First-principles data

[r²SCAN on HSE06 geometries] 4H-silicon carbide, Ta at an interstitial site (Ta_i), 4H polytype, charge 0, spin 1/2, about C3v symmetry, nucleus: Si with 4 C at 1.87 to 1.89 Å, 3.68 Å from the atom with the most spin, mean of 3 alike (remark: the isotropic part lacks core polarization): isotropic hyperfine constant a(²⁹Si) = -9.20 MHz, axial spin-dipolar term b of the ²⁹Si A-tensor (A∥ = a_iso + 2b) = -0.91 MHz
[DFT-HSE06] diamond cubic silicon, Fe-Ga pair (Fe_i–Ga_Si), charge 0, spin 3/2, about C3v symmetry, nucleus: Si with 1 Ga at 2.33 Å and 3 Si at 2.34 Å, 4.82 Å from the atom with the most spin (remark: the isotropic part lacks core polarization): isotropic hyperfine constant a(²⁹Si) = -3.52 MHz, axial spin-dipolar term b of the ²⁹Si A-tensor (A∥ = a_iso + 2b) = -0.34 MHz
[PBEsol on HSE06 geometries] β-silicon nitride, O-B pair (ON–BSi), charge -1, spin 1/2, on the N site with 3 Si at a mean 1.74 Å, about C1 symmetry, nucleus: Si with 4 N at 1.71 to 1.80 Å and 1 B at 2.27 Å, 2.27 Å from the atom with the most spin (remark: this charge is never the stable one; the isotropic part lacks core polarization): isotropic hyperfine constant a(²⁹Si) = -9.31 MHz, axial spin-dipolar term b of the ²⁹Si A-tensor (A∥ = a_iso + 2b) = -11.7 MHz
[r²SCAN on HSE06 geometries] low quartz (silicon dioxide), Mg dopant on a Si site (MgSi), charge -1, spin 1/2, about C1 symmetry, nucleus: Si with 4 O at 1.57 to 1.64 Å, 3.99 Å from the atom with the most spin (remark: HSE06, which gave the structure, may spread the hole too far; the isotropic part lacks core polarization): isotropic hyperfine constant a(²⁹Si) = 11.7 MHz, axial spin-dipolar term b of the ²⁹Si A-tensor (A∥ = a_iso + 2b) = -0.92 MHz
[DD-PBE0 on HSE06 geometries] zincblende Si0.5Ge0.5, silicon–germanium divacancy (VSi–VGe), an ordered alloy, charge -3, spin 1/2, about C1 symmetry, nucleus: Si with 3 Ge at 2.48 to 2.60 Å and 1 Si at 2.80 Å, 4.29 Å from the atom with the most spin (remark: sensitive to the k-mesh; rough, as it's sensitive to the k-mesh; the isotropic part lacks core polarization): isotropic hyperfine constant a(²⁹Si) = 23.4 MHz, axial spin-dipolar term b of the ²⁹Si A-tensor (A∥ = a_iso + 2b) = -1.21 MHz
[DD-PBE0 on HSE06 geometries] disilicon dinitride oxide [No. 36], H-N pair (H_i–N_O), charge -1, spin 1/2, about Cs symmetry, nucleus: Si with 4 N at 1.70 to 1.82 Å, with the most spin, mean of 2 alike (remark: this charge is never the stable one; the isotropic part lacks core polarization): isotropic hyperfine constant a(²⁹Si) = -84.0 MHz, axial spin-dipolar term b of the ²⁹Si A-tensor (A∥ = a_iso + 2b) = -18.6 MHz
[PBEsol on HSE06 geometries] hafnium orthosilicate [No. 141], H-H pair (H_i–H_i), charge -1, spin 1/2, about C2 symmetry, nucleus: Si with 2 H at 1.58 Å and 4 O at 1.70 to 1.74 Å, 1.58 Å from the atom with the most spin (remark: this charge is never the stable one; the isotropic part lacks core polarization): isotropic hyperfine constant a(²⁹Si) = 11.0 MHz, axial spin-dipolar term b of the ²⁹Si A-tensor (A∥ = a_iso + 2b) = -13.4 MHz